I_S in Hg2STe [I-42d] (1 in every 8 substituted) was studied in r²SCAN+D3(BJ)-ATM, where its substitution energy equals 0.10 eV. Within PBEsol, Li_Si in Lu2Si2O7 [C2/m] (1 in every 6 substituted) is found to have a substitution energy of 10.69 eV. Within rVV10, Zn_W in 2H-WTe2 [P63/mmc] (1 in every 8 substituted) (remark: doubtful) is found to have a substitution energy of 1.99 eV. Ge substituting for In (next to 1 P and 3 Sb) in In2Al3P3Sb2 [R3m] (1 in 8) was studied in r²SCAN+D3(BJ)-ATM, where its substitution energy equals 0.91 eV. Nb substituting for Pd in PdSe2 [Pa-3] (1 in 8) was studied in HSE06 (remark: doubtful: it includes the strain energy of another functional's geometry), where its substitution energy equals -0.76 eV. Within r²SCAN, F_O (site 1 of 4) in K2PbO2 [P-1] (1 in every 16 substituted) is found to have a substitution energy of -1.24 eV. In_Sn in Nb3Mo3SnGe [R3] (1 in every 4 substituted) was studied in r²SCAN, where its substitution energy equals 0.57 eV. Si substituting for Ga in Rh2Ga2Ge [P-3m1] (1 in 12) was studied in r²SCAN+SOC (remark: doubtful: it includes the strain energy of another functional's geometry), where its substitution energy equals -0.05 eV.